DFT results

With PBEsol on HSE06 geometries, we obtain for an O vacancy with added 2 H (charge +2; 1.3 Å into the amorphous SiO2 from the interface at the Si face (0001) of 4H-SiC; nearest its centre are Si at 1.4 Å, H at 1.6 Å and O at 1.7 Å) in a stack of nitrided SiO2 film on the polar 4H-SiC surfaces (remark: atoms' shifts narrowly missed their lab check; one small model of the interface) a defect-induced initial-state ΔE_B(O 1s) for one atom at a distance of 4.2 Å from the defect center of 0.43 eV, a defect-induced initial-state ΔE_B(C 1s) for one atom at a distance of 4.2 Å from the defect center of 0.66 eV, a defect-induced initial-state ΔE_B(O 1s) for one atom at a distance of 4.5 Å from the defect center of 0.68 eV, a defect-induced initial-state ΔE_B(Si 2p) for one atom at a distance of 5.4 Å from the defect center of 0.43 eV, a defect-induced initial-state ΔE_B(O 1s) for one atom at a distance of 5.4 Å from the defect center of 0.43 eV and a defect-induced initial-state ΔE_B(O 1s) for one atom at a distance of 5.6 Å from the defect center of 0.49 eV.
Calculations on an O vacancy with added N (charge +2; spin moment 1 μB; 0.6 Å into the amorphous HfO2 from the interface; nearest its centre are N at 0.0 Å, O at 1.4 Å and Ga at 2.0 Å) in a stack of a-HfO2-coated a-InGaZn4O7 with PBEsol on HSE06 geometries (remark: atoms' shifts narrowly missed their lab check; one small model of the interface; includes a wider rearrangement of the stack) yield an initial-state O 1s core-electron binding energy shift (ΔCEBE) induced by the defect on one atom lying 2.8 Å from its centre, the highest in value of 4 classes at that radius of 0.55 eV, a defect-induced initial-state ΔE_B(Zn 2p) for one atom at a distance of 3.0 Å from the defect center of 0.29 eV, a defect-induced initial-state ΔE_B(Hf 4f) for one atom at a distance of 3.0 Å from the defect center of 0.76 eV, a defect-induced initial-state ΔE_B(O 1s) for one atom at a distance of 3.0 Å from the defect center of 0.31 eV, a defect-induced initial-state ΔE_B(O 1s) for one atom at a distance of 3.1 Å from the defect center of 0.15 eV and a defect-induced initial-state ΔE_B(Hf 4f) for one atom at a distance of 3.1 Å from the defect center of 0.36 eV.